When Gd₂MoO₆ (I4₁/acd, #142) is calculated with r2SCAN+U, the shear modulus is 48 GPa and the elastic modulus (E) is 128 GPa.
When tetragonal BaO2 (I4/mmm) (gap: own, wavelength: 589, thickness: 500) is calculated with r2SCAN with independent particles and r2SCANh's gap, the difference in optical absorption threshold between polarizations is 0.08 eV, the α(589 nm) is 0.00 per μm, the photovoltaic efficiency limit for an absorber thickness of 500 nm is 0.0 %, the high-frequency dielectric constant ε∞ in the independent-particle approximation is 3.35 and the Abbe value is 46.0.
We ran r²SCAN on Hf₃ZrO (C2/c, #15) and found that its crystal density is 11.55 g cm⁻³, its decomposition energy ΔEd (compound minus competing phases) is 14 meV/atom, its cohesion energy is 6.71 eV atom⁻¹ and its total DOS at the Fermi energy is 0.456 per eV per atom.
We ran GGA-PBEsol on NbIrGe (Pnma) and found that its net spin moment is 0.00 μB/atom.